Calculated properties

We ran DFT-r2SCAN on vanadium (V) (Im-3m, no. 229) and found that its E_coh is 4.67 eV atom⁻¹. When it is measured, the cohesive energy is 5.33 eV per atom (sublimation energy).
When D024 HfPd3 (P63/mmc) is calculated with DFT-r2SCAN, the E_coh is 5.55 eV atom⁻¹.
When CaMg2Bi2 (P-3m1, no. 164) is calculated with r2SCAN+rVV10, the E_coh is 2.89 eV atom⁻¹.
When sodium indate (NaInO2) (R-3m, no. 166) is calculated with DFT-r2SCAN, the E_coh is 4.17 eV atom⁻¹.